With r2SCAN+rVV10 with HSE06 band edges, we obtain for Ge vacancy in Ge8Te7Se (R3m) (site 9b at 0.16 0.84 0.83, in the growth that favours it most) a formation energy E_f of the defect with charge 0 for a Fermi level at the top of the valence band of 0.05 eV, a formation energy E_f of the defect with charge -1 for a Fermi level at the top of the valence band of 0.05 eV and a formation energy E_f of the defect with charge -2 for a Fermi level at the top of the valence band of 0.05 eV.
With DFT-HSE06, we obtain for valence-band holes in SrGa12O19 magnetoplumbite a S at carrier concentration 1e+18 cm⁻³ and T = 300 K of 638 μV K⁻¹, a S at carrier concentration 1e+19 cm⁻³ and T = 300 K of 440 μV K⁻¹, a S at carrier concentration 1e+20 cm⁻³ and T = 300 K of 252 μV K⁻¹ and a S at carrier concentration 1e+21 cm⁻³ and T = 300 K of 125 μV K⁻¹.
Calculations on monoclinic Co6NiPd (No. 12) with r2SCAN + SOC yield a Pd orbital moment for magnetization along the b axis of 0.024 Bohr magnetons, a Ni orbital moment for magnetization along [0.14 0 1] of 0.040 Bohr magnetons and a Pd orbital moment for magnetization along [0.14 0 1] of 0.023 Bohr magnetons.
Calculations on tetragonal SrCoN (No. 131) with r2SCAN + SOC yield a magnetocrystalline anisotropy K of 1.11 MJ/m³ and a magneto-crystalline anisotropy energy E_MCA of 0.35 meV per magnetic atom.
With HSE06 + SOC, we obtain for monoclinic Ag3VO4 an undoped Seebeck coefficient at 900 K of -158 μV K⁻¹.
Calculations on RhIrAl2 (Fm-3m) with DFT-r2SCAN yield an energy of the lowest plasmon mode of 20.16 eV.
Calculations on cobalt incorporated on the tungsten sublattice (CoW) in β-La2WO6 (4a (0.05, 0.73, 0.82)) with r2SCAN with HSE06 band edges (remark: further charges may be stable) yield a photoluminescence linewidth at 300 K for recombination of a conduction-band electron with the defect in charge state -1 of 0.57 eV.
Calculations on orthorhombic Li2Ba2Cd (No. 71) with DFT-r2SCAN yield an EFG asymmetry (Li) of 0.88, a Li quadrupolar coupling constant CQ (absolute value) of 0.102 MHz and a highest Li NQR frequency of 0.057 MHz.
With DFT-r2SCAN, we obtain for BaMg2AuGe (I4mm) an energy of the lowest plasmon mode of 9.58 eV.
Calculations on tetragonal HgMnAl4Se8 (No. 81) with r2SCAN+rVV10 yield an EFG tensor eigenvalue Vzz for Hg of 4.04 ×10²¹ V/m², an EFG asymmetry (Hg) of 0.00, a Hg quadrupolar coupling constant CQ (absolute value) of 37.8 MHz and a highest Hg NQR frequency of 18.9 MHz.
Calculations on holes in inverse spinel MgGa2O4 (Imma) with HSE06 + SOC yield a highest power factor normalised by the relaxation time at 300 K of 21 ×10¹⁰ W/(m K² s), a highest power factor normalised by the relaxation time at 600 K of 47 ×10¹⁰ W/(m K² s) and a highest power factor normalised by the relaxation time at 900 K of 61 ×10¹⁰ W/(m K² s).
With r2SCAN + SOC, we obtain for orthorhombic Fe12SiB5 (No. 71) a magnetocrystalline anisotropy K of 0.29 MJ/m³, a magneto-crystalline anisotropy energy E_MCA of 0.026 meV per magnetic atom, an anisotropy field of 0.40 T, a magnetic hardness parameter κ of 0.33 and an upper bound on (BH)_max of 449 kJ/m³.
When BaTiO3 (P4mm) is measured, the band gap is 3.3 eV (n-type). Calculations on hexagonal BaTiO3 (P63/mmc) with GW (G0W0 from r2SCAN) yield a computed bandgap energy of 3.4 eV.
Calculations on rhombohedral ZrNb3Fe8 (No. 160) with r2SCAN + SOC yield a m_orb(Zr) for M ∥ c of -0.015 Bohr magnetons and an orbital moment per Zr atom (M ∥ a) of -0.015 Bohr magnetons.
Calculations on monoclinic Zr3VTe8 (No. 12) with r2SCAN+rVV10 yield an EFG tensor eigenvalue Vzz for V of -5.60 ×10²¹ V/m², an EFG asymmetry (V) of 0.49, a V quadrupolar coupling constant CQ (absolute value) of 7.04 MHz and a highest V NQR frequency of 1.47 MHz.
With r2SCAN + SOC, we obtain for RaMn2As2 (I4/mmm) a magnetocrystalline anisotropy K of 0.37 MJ/m³ and a magneto-crystalline anisotropy energy E_MCA of 0.14 meV per magnetic atom.
Calculations on tetragonal TiMnIr6 (No. 123) with r2SCAN + SOC yield a magnetocrystalline anisotropy K of -8.56 MJ/m³ and a magneto-crystalline anisotropy energy E_MCA of -6.0 meV per magnetic atom.
With r2SCAN+rVV10, we obtain for I4/mcm Ba3SiO5(112) on F-43m CdSe(110) a work of interfacial separation of 0.56 J/m^2.
Calculations on recoil-free γ-ray resonance absorption by gold-197 in monoclinic Pd2PtCu2Au2 (No. 12) with DFT-r2SCAN yield a quadrupole splitting (QS) at the Au site of -0.59 mm/s, an EFG tensor eigenvalue Vzz for Au of -5.18 ×10²¹ V/m² and an EFG asymmetry (Au) of 0.67.
With DFT-r2SCAN, we obtain for cubic Ca3Ir4Ga4 (No. 217) an EFG tensor eigenvalue Vzz for Ir of -16.7 ×10²¹ V/m² and an EFG asymmetry (Ir) of 0.00.
With DFT-r2SCAN, we obtain for orthorhombic ScTi2Pd2In3 (No. 38) an antiferromagnetic transition temperature of 117 K.
Calculations on interstitial hydrogen (H_i) in stannite Cu2CdSnTe4 with DFT-HSE06 yield a charge-state transition level (+/-) referenced to the VBM of 0.52 eV and a charge-state transition level (+/-) under the CBM of 0.19 eV.
With r2SCAN with HSE06 band edges, we obtain for aluminum incorporated on the scandium sublattice (AlSc) in bixbyite Sc2O3 (8a (0, 0, 0)) an unpaired electron number in the q = +2 state of 0.00.
Calculations on rhombohedral RbIn(SeO4)2 (No. 148) (temp. 300 K) with DFT-r2SCAN yield a lattice thermal conductivity along the a axis within a single 100 nm grain of 1.4 W/m·K and a lattice contribution to the thermal conductivity along b within one grain of size 100 nm of 1.4 W/m·K.